DFT results

- Cd₃BeO₄ (space group Pmn2₁), Tl_Cd center: the study of a defect (r2SCAN, against HSE06's band edges) defect formation energy at mid-gap under the most favorable growth conditions -0.73 eV, formation energy of the defect on its preferred site (Fermi level at midgap, most favourable chemical potentials) -0.73 eV
- Sc₄C₂Se (space group Cmcm): r²SCAN E_form -1.03 eV/atom